First-principles data

With PBEsol, we obtain for orthorhombic AlGa2ScN4 (#25) an average electron effective mass of 0.29 m0.
With PBEsol, we obtain for orthorhombic Sn2HfGeO8 (#65) an average electron effective mass of 0.27 m0.
With N12, we obtain for CaMgTl2Br3Cl3 (P1) an average electron effective mass of 0.50 m0.
With LDA, we obtain for cubic Be4SO7 (#216) an average electron effective mass of 0.36 m0.
With PBEsol, we obtain for rhombohedral LiK2Sb (#160) an average electron effective mass of 0.14 m0.
Calculations on orthorhombic HgMg3S3Te (#25) with PBEsol yield an average electron effective mass of 0.17 m0.
Calculations on monoclinic Lu2BrClI4 (#6) with rVV10 yield an average electron effective mass of 0.84 m0.
Calculations on monoclinic Zn2MgK2Se4 (#12) with r2SCAN+D4 yield an average electron effective mass of 0.23 m0.
With PBEsol, we obtain for hexagonal ordered Ba0.5Ca0.5O (#194) an average electron effective mass of 0.71 m0.
Calculations on Mg2ZnCd3Se3Te3 (Cm) with HSE06 yield an average electron effective mass of 0.15 m0.
Calculations on Cd2Zn3S4Se (I-4m2) with PBEsol yield an average electron effective mass of 0.13 m0.
With r²SCAN, we obtain for NaK2Rb2F5 (C2/m) an average electron effective mass of 0.52 m0.
Calculations on Sn4CdSeTe4 (R3m) with HSE12 yield an average electron effective mass of 0.15 m0.
Calculations on trigonal LaLi2NaP2 (#164) with MGGAC yield an average electron effective mass of 0.52 m0.
Calculations on tetragonal CaLiN (#131) with LDA yield an average electron effective mass of 0.30 m0.
Calculations on tetragonal Cu2ScYO2S2 (#99) with PBEsol yield an average electron effective mass of 0.37 m0.
With r²SCAN, we obtain for rhombohedral Mg6CdS7 (#160) an average electron effective mass of 0.32 m0.
Calculations on Ga2GeS (I-42d) with PBEsol yield an average electron effective mass of 0.06 m0.
Calculations on monoclinic Ni2Ge3O8 (#12) with r2SCAN+rVV10 yield an average electron effective mass of 1.06 m0.
With r2SCAN+D3(BJ), we obtain for K2SnH6 (P-3m1) an average electron effective mass of 0.40 m0.
Calculations on tetragonal Zn4BeSe5 (#82) with MS2 yield an average electron effective mass of 0.15 m0.
Calculations on CsRbY2Se4 (P-6m2) with PBEsol yield an average electron effective mass of 0.49 m0.
With r2SCAN+rVV10, we obtain for orthorhombic ordered Sn0.5Si0.5O2 (#17) an average electron effective mass of 0.61 m0.
Calculations on trigonal AlYN2 (#156) with vdW-DF2 yield an average electron effective mass of 0.24 m0.
Calculations on trigonal ScLi2RbSb2 (#164) with LDA (remark: doubtful) yield an average electron effective mass of 0.71 m0.
Calculations on MgLa2ZrO6 (R-3) with SCAN yield an average electron effective mass of 1.95 m0.
Calculations on trigonal AlSc2F9 (#164) with r²SCAN (remark: doubtful) yield an average electron effective mass of 3.51 m0.
With r²SCAN, we obtain for InGa2AlSb4 (R3m) (remark: doubtful: the gap is so narrow that the bands may be inverted) an average electron effective mass of 0.03 m0.
Calculations on tetragonal MgCdCs2I2Br4 (#139) with r²SCAN yield an average electron effective mass of 0.24 m0.
Calculations on AgPbBr3 (Pm) with LDA (remark: doubtful) yield an average electron effective mass of 0.38 m0.
Calculations on monoclinic NbCa2N3 (#15) with HSEsol yield an average electron effective mass of 0.50 m0.
With LDA, we obtain for monoclinic Ag3SiF7 (#8) an average electron effective mass of 0.68 m0.